Calculated properties

The reaction Si-O + HBr → Si-Br + H-O of one molecule with one Si-O bond in amorphous SiO$_2$ containing one OH for every six silicon atoms (simulated as Si$_{36}$O$_{75}$H$_6$) (at one 1.61 Å bond picked for a low product, with the attacked Si bonded to 4 O, and the leaving O to 2 Si at an angle of 141° to the bond) was studied in transition-state theory on r²SCAN+rVV10 (remark: not checked against measurements; the glass is a bond-switching model; rough, as the saddle's unstable mode wasn't resolved; no tunnelling or back reaction), where its pre-exponential factor including the ZPE term at 900 °C (log10 of the value in s⁻¹) equals 11.7.
The reaction Si-Si + HCl → Si-Cl + H-Si of one molecule with one Si-Si bond in amorphous SiOₓ with x = 1.5 (modelled as Si44O66) (at one 2.38 Å bond picked for a low transition state, with the attacked Si bonded to 3 O and 1 Si, and the leaving Si to 2 O and 2 Si at angles of 108°, 108° and 115° to the bond) was studied in transition-state theory on r²SCAN+rVV10 (remark: not checked against measurements; the glass is a bond-switching model; other bonds change too; the highest of 2 saddles; no tunnelling or back reaction), where its pre-exponential factor including the ZPE term at 900 °C (log10 of the value in s⁻¹) equals 12.6.
Within transition-state theory on r²SCAN+rVV10, the reaction Si-Si + NH3 → Si-NH2 + H-Si of one molecule with one Si-Si bond in silicon-rich amorphous SiN:H containing 13 at.% hydrogen (modeled as Si$_{52}$N$_{56}$H$_{16}$) (at one 2.6 Å bond picked for a low transition state, with the attacked Si bonded to 2 N and 2 Si, and the leaving Si to 1 N and 3 Si at angles of 109°, 112° and 126° to the bond) (remark: not checked against measurements; the glass is a bond-switching model; a higher saddle may lie on the way; no tunnelling or back reaction) is found to have a pre-exponential factor including the ZPE term at 25 °C (log10 of the value in s⁻¹) of 15.2, a log10 of the rate constant in s⁻¹ from the pre-reaction complex at 400 °C of 5.7, a log10 per-bond rate (s⁻¹, equilibrated with 1 bar of gas, 400 °C) of 1.5, a pre-exponential factor including the ZPE term at 400 °C (log10 of the value in s⁻¹) of 13.7, a log10 of the rate constant in s⁻¹ from the pre-reaction complex at 900 °C of 8.7 and a log10 per-bond rate (s⁻¹, equilibrated with 1 bar of gas, 900 °C) of 3.1.
The reaction Si-O + H2S → Si-SH + H-O of one molecule with one Si-O bond in organosilicate glass (SiCOH) with one methyl group to three Si (modelled as Si30C10O55H30) (at one 1.6 Å bond picked as typical, with the attacked Si bonded to 4 O, and the leaving O to 2 Si at an angle of 145° to the bond) was studied in transition-state theory on r²SCAN+rVV10 (remark: not checked against measurements; the glass is a bond-switching model; no tunnelling or back reaction), where its pre-exponential factor including the ZPE term at 900 °C (log10 of the value in s⁻¹) equals 11.0.
The reaction La-O + H2S → La-SH + H-O of one molecule with one La-O bond in a-La$_2$Si$_2$O$_7$ (at one 2.41 Å bond picked for a low transition state, with the attacked La bonded to 7 O, and the leaving O to 1 Si and 2 La at angles of 97° and 121° to the bond) was studied in transition-state theory on r²SCAN+rVV10 (remark: not checked against measurements; a learned potential made the glass; other bonds change too; includes the molecule's move from another atom, where it may react more easily; the attacked bond doesn't fully break; no tunnelling or back reaction), where its pre-exponential factor including the ZPE term at 25 °C (log10 of the value in s⁻¹) equals 13.6, its pre-exponential factor including the ZPE term at 400 °C (log10 of the value in s⁻¹) equals 13.0 and its pre-exponential factor including the ZPE term at 900 °C (log10 of the value in s⁻¹) equals 12.8.
Within transition-state theory on r²SCAN+rVV10, the reaction Si-H + HCl → Si-Cl + H2 of one molecule with one Si-H bond in hydrogenated amorphous SiCN with 21 atomic percent hydrogen (simulated as Si$_{46}$N$_{32}$C$_{26}$H$_{28}$) (at one 1.49 Å bond picked for a low transition state, with the attacked Si bonded to 1 H and 3 C, and the leaving H to 1 Si) (remark: not checked against measurements; the glass is a bond-switching model; no tunnelling or back reaction) is found to have a pre-exponential factor including the ZPE term at 25 °C (log10 of the value in s⁻¹) of 13.1, a pre-exponential factor including the ZPE term at 400 °C (log10 of the value in s⁻¹) of 12.9 and a pre-exponential factor including the ZPE term at 900 °C (log10 of the value in s⁻¹) of 12.9.
The reaction As-Se + HF → As-F + H-Se of one molecule with one As-Se bond in a-As$_2$Se$_3$ (at one 2.49 Å bond picked for a low transition state, with the attacked As bonded to 3 Se, and the leaving Se to 2 As at an angle of 90° to the bond) was studied in transition-state theory on r²SCAN+rVV10 (remark: not checked against measurements; a learned potential made the glass; no tunnelling or back reaction), where its pre-exponential factor including the ZPE term at 25 °C (log10 of the value in s⁻¹) equals 14.3, its log10 of the rate constant in s⁻¹ from the pre-reaction complex at 400 °C equals 7.2, its log10 per-bond rate (s⁻¹, equilibrated with 1 bar of gas, 400 °C) equals 2.6, its pre-exponential factor including the ZPE term at 400 °C (log10 of the value in s⁻¹) equals 13.4, its log10 of the rate constant in s⁻¹ from the pre-reaction complex at 900 °C equals 9.5 and its log10 per-bond rate (s⁻¹, equilibrated with 1 bar of gas, 900 °C) equals 4.1.
The reaction Sn-O + NH3 → Sn-NH2 + H-O of one molecule with one Sn-O bond in a-SnO$_2$ (at one 2.06 Å bond picked as typical, with the attacked Sn bonded to 5 O, and the leaving O to 3 Sn at angles of 119° and 131° to the bond) was studied in transition-state theory on r²SCAN+rVV10 (remark: not checked against measurements; a learned potential made the glass; other bonds change too; no tunnelling or back reaction), where its pre-exponential factor including the ZPE term at 25 °C (log10 of the value in s⁻¹) equals 15.4, its pre-exponential factor including the ZPE term at 400 °C (log10 of the value in s⁻¹) equals 14.1 and its pre-exponential factor including the ZPE term at 900 °C (log10 of the value in s⁻¹) equals 13.8.
The reaction Si-O + CH3OH → Si-OCH3 + H-O of one molecule with one Si-O bond in P-doped silica glass (PSG, atomic P/Si = 1/8, Si$_{32}$P$_4$O$_{74}$ supercell) (at one 1.61 Å bond picked as typical, with the attacked Si bonded to 4 O, and the leaving O to 2 Si at an angle of 162° to the bond) was studied in transition-state theory on r²SCAN+rVV10 (remark: not checked against measurements; the glass is a bond-switching model; no tunnelling or back reaction), where its pre-exponential factor including the ZPE term at 900 °C (log10 of the value in s⁻¹) equals 11.4.
The reaction Si-O + NH3 → Si-NH2 + H-O of one molecule with one Si-O bond in a-Y$_2$Si$_2$O$_7$ (at one 1.61 Å bond picked for a low transition state, with the attacked Si bonded to 4 O, and the leaving O to 1 Si and 2 Y at angles of 88° and 141° to the bond) was studied in transition-state theory on r²SCAN+rVV10 (remark: not checked against measurements; a learned potential made the glass; other bonds change too; the highest of 2 saddles; includes the molecule's move from another atom, where it may react more easily; the attacked bond doesn't fully break; no tunnelling or back reaction), where its pre-exponential factor including the ZPE term at 25 °C (log10 of the value in s⁻¹) equals 14.4, its pre-exponential factor including the ZPE term at 400 °C (log10 of the value in s⁻¹) equals 13.8 and its pre-exponential factor including the ZPE term at 900 °C (log10 of the value in s⁻¹) equals 13.6.
Within transition-state theory on r²SCAN+rVV10, the reaction Si-C + H2S → Si-SH + H-C of one molecule with one Si-C bond in amorphous SiOCN with 11% H (modelled as Si40O40N18C10H14) (at one 1.86 Å bond picked as typical, with the attacked Si bonded to 2 O, 1 N and 1 C, and the leaving C to 2 H and 2 Si at angles of 109°, 110° and 112° to the bond) (remark: not checked against measurements; the glass is a bond-switching model; no tunnelling or back reaction) is found to have a pre-exponential factor including the ZPE term at 900 °C (log10 of the value in s⁻¹) of 11.5.
The reaction Zr-O + NH3 → Zr-NH2 + H-O of one molecule with one Zr-O bond in amorphous ZrSiO4 (at one 1.93 Å bond picked for a low transition state and for a low product, with the attacked Zr bonded to 7 O, and the leaving O to 2 Zr at an angle of 116° to the bond) was studied in transition-state theory on r²SCAN+rVV10 (remark: not checked against measurements; a learned potential made the glass; other bonds change too; the attacked bond doesn't fully break; no tunnelling or back reaction), where its pre-exponential factor including the ZPE term at 25 °C (log10 of the value in s⁻¹) equals 15.1, its pre-exponential factor including the ZPE term at 400 °C (log10 of the value in s⁻¹) equals 13.8 and its pre-exponential factor including the ZPE term at 900 °C (log10 of the value in s⁻¹) equals 13.4.